Calculated properties

At the r2SCAN level, monoclinic BaLa2N2Se2Sr [Pc] shows a volume of 28.8 Å³/atom.